Calculated properties

amorphous InGaZnO4 of low density (5.53 g/cm³), Zn atom (bonded to 5 O at 1.91 to 2.41 Å), defect-free, quenched sample 1
functional: r2SCAN with semicore states
remark: such values missed their lab check; a learned potential made the glass
⁶⁷Zn quadrupole coupling constant (C_Q): -19.2 MHz

a-InGaZnO (In:Ga:Zn = 5:1:3), Zn atom (bonded to 4 O; 3.30 Å from the defect) at an O vacancy (charge +2; the missing O was bonded to 2 In and 2 Zn; nearest metals Zn at 2.3 Å, In at 2.6 Å, Zn at 2.8 Å, In at 2.8 Å and Ga at 3.1 Å)
functional: LAK on r2SCAN geometries
remark: such values missed their lab check; a learned potential made the glass; includes a lasting rearrangement of the glass
⁶⁷Zn quadrupole coupling constant (C_Q): -21.6 MHz

amorphous InZnO_x (In/Zn = 1/2), Zn atom (bonded to 4 O; 3.35 Å from the defect) at an O vacancy (charge +2; the missing O was bonded to 2 In and 2 Zn; nearest metals In at 2.2 Å, Zn at 2.3 Å, Zn at 2.4 Å, In at 2.6 Å and Zn at 3.4 Å)
functional: HSE06 on r2SCAN geometries
remark: such values missed their lab check; a learned potential made the glass; includes a lasting rearrangement of the glass
⁶⁷Zn quadrupole coupling constant (C_Q): 23.9 MHz

a-InGaZnO (In:Ga:Zn = 3:1:2), Zn atom (bonded to 6 O at 2.05 to 2.42 Å), pristine, quenched model 6
functional: DFT (r2SCAN)
remark: such values missed their lab check; a learned potential made the glass
⁶⁷Zn quadrupole coupling constant (C_Q): 12.5 MHz
electric field gradient asymmetry parameter: 0.44

a-InGaZnO (In:Ga:Zn = 1:1:4), Zn atom (bonded to 4 O at 1.94 to 2.07 Å), pristine, quenched model 3
functional: r2SCAN with semicore states
remark: such values missed their lab check; a learned potential made the glass
⁶⁷Zn quadrupole coupling constant (C_Q): -19.5 MHz

a-InGaZnO (In:Ga:Zn = 1:1:2), Zn atom (bonded to 4 O; 3.87 Å from the defect) at an O vacancy (charge +2; the missing O was bonded to 1 In and 3 Zn; nearest metals Zn at 2.0 Å, Zn at 2.0 Å, Zn at 2.3 Å, In at 2.4 Å and In at 3.3 Å)
functional: DFT (r2SCAN)
remark: such values missed their lab check; a learned potential made the glass; includes a lasting rearrangement of the glass
⁶⁷Zn quadrupole coupling constant (C_Q): -22.3 MHz
electric field gradient asymmetry parameter: 0.83

a-InGaZnO (In:Ga:Zn = 2:1:2), Zn atom (bonded to 5 O; 3.98 Å from the defect) at an O vacancy (charge 0; the missing O was bonded to 2 In, 1 Ga and 1 Zn; nearest metals Zn at 1.5 Å, In at 1.9 Å, Ga at 2.5 Å, In at 2.6 Å and Zn at 3.1 Å)
functional: HSE06 on r2SCAN geometries
remark: such values missed their lab check; a learned potential made the glass
⁶⁷Zn quadrupole coupling constant (C_Q): 14.5 MHz

amorphous In-Ga-Zn oxide (In:Ga:Zn = 1:3:6), Zn atom (neighbours O at 1.90, 1.93, 2.10 and 2.19 Å; nearest metal Zn at 2.66 Å; 3.9 Å from the defect) at interstitial H (charge +1; as a hydroxyl; nearest metals Zn at 2.5 Å, In at 2.5 Å, Zn at 2.8 Å, In at 2.8 Å and Zn at 2.8 Å)
functional: HSE06 on r2SCAN geometries
remark: such values missed their lab check; a learned potential made the glass
⁶⁷Zn quadrupole coupling constant (C_Q): -34.4 MHz
electric field gradient asymmetry parameter: 0.41

amorphous In-Ga-Zn oxide (In:Ga:Zn = 4:2:3), Zn atom (with a share of the trapped electrons; neighbours O at 1.93, 2.00 and 2.08 Å; nearest metal In at 2.52 Å; 1.8 Å from the defect) at an O vacancy holding one H (charge -1; as H on metal; the missing O was bonded to 1 In, 1 Ga and 1 Zn; nearest metals Zn at 1.8 Å, In at 1.8 Å, In at 2.8 Å, In at 2.9 Å and Ga at 3.1 Å)
functional: LAK on r2SCAN geometries
remark: such values missed their lab check; a learned potential made the glass; metals trap two of the electrons, and in HSE06 such forms are almost never as stable as charge +1
⁶⁷Zn quadrupole coupling constant (C_Q): 16.5 MHz
electric field gradient asymmetry parameter: 0.51

amorphous In-Ga-Zn oxide (In:Ga:Zn = 1:3:2), Zn atom (bonded to 4 O at 1.89 to 2.09 Å), defect-free, quenched sample 4
functional: DFT (r2SCAN)
remark: such values missed their lab check; a learned potential made the glass
⁶⁷Zn quadrupole coupling constant (C_Q): 22.6 MHz
electric field gradient asymmetry parameter: 0.53

a-InGaZnO (In:Ga:Zn = 2:1:1), Zn atom (bonded to 4 O at 1.97 to 2.04 Å), pristine, quenched model 3
functional: DFT (r2SCAN)
remark: such values missed their lab check; a learned potential made the glass
⁶⁷Zn quadrupole coupling constant (C_Q): 18.2 MHz
electric field gradient asymmetry parameter: 0.77

amorphous GaZnO_x (Ga/Zn = 1/2), Zn atom (neighbours O at 1.91, 1.92, 1.98 and 2.31 Å; nearest metal Ga at 2.78 Å; 2.52 Å from the defect) at an O vacancy (charge +2; the missing O was bonded to 1 Ga and 2 Zn; nearest metals Zn at 2.5 Å, Zn at 2.5 Å, Ga at 2.9 Å, Ga at 3.1 Å and Ga at 3.4 Å)
functional: HSE06 on r2SCAN geometries
remark: such values missed their lab check; a learned potential made the glass; includes a lasting rearrangement of the glass
⁶⁷Zn quadrupole coupling constant (C_Q): 54.3 MHz
electric field gradient asymmetry parameter: 0.22